crystal & system & method & result \\
\hline
hexagonal wurtzite Al$_{0.75}$Sc$_{0.25}$N with a cation-site Be fraction of 8.33% and an anion-site O fraction of 8.33% & fully relaxed, single Al$_{32}$Sc$_{12}$Be$_{4}$N$_{44}$O$_{4}$ SQS & r2SCAN+rVV10 & mean Born effective charge of N, ⊥ c -2.66 e; average cc component of the Born effective charge tensor of N -2.84 e; mean Born effective charge of O, ⊥ c -2.22 e; average cc component of the Born effective charge tensor of O -2.39 e \\
wurtzite-structure Al$_{0.75}$Sc$_{0.25}$N with 2.08% of its cation sites occupied by B & fully relaxed, single Al$_{35}$Sc$_{12}$BN$_{48}$ SQS & r2SCAN+rVV10 & mean Born effective charge of N, ⊥ c -2.70 e; average cc component of the Born effective charge tensor of N -2.86 e \\
wurtzite AlN co-doped with Ca (16.7% of cation sites) and Si (16.7% of cation sites) & (0001) growth plane, -1% biaxial strain, disorder represented by a single quasi-random Al$_{32}$Ca$_{8}$Si$_{8}$N$_{48}$ supercell & r2SCAN+rVV10 & mean Born effective charge of N, ⊥ c -2.61 e; average cc component of the Born effective charge tensor of N -2.70 e \\
wurtzite-structure Al$_{0.67}$Sc$_{0.33}$N with 8.33% of its cation sites occupied by La & (0001) growth plane, -3% biaxial strain, disorder represented by a single quasi-random Al$_{28}$Sc$_{16}$La$_{4}$N$_{48}$ supercell & r2SCAN+rVV10 & mean Born effective charge of N, ⊥ c -2.91 e; average cc component of the Born effective charge tensor of N -3.01 e \\
wurtzite AlN co-doped with Zn (16.7% of cation sites) and Si (16.7% of cation sites) & (0001) growth plane, -2% biaxial strain, disorder represented by a single quasi-random Al$_{32}$Zn$_{8}$Si$_{8}$N$_{48}$ supercell & r2SCAN+rVV10 & mean Born effective charge of N, ⊥ c -2.53 e; average cc component of the Born effective charge tensor of N -2.67 e \\
wurtzite GaN with Mg on 8.33% of the cation sites and Ti on 8.33% of the cation sites & (0001) film at 0% biaxial strain, one quasi-random Ga40Mg4Ti4N48 cell & r2SCAN+rVV10 & mean Born effective charge of N, ⊥ c -2.67 e; average cc component of the Born effective charge tensor of N -2.84 e \\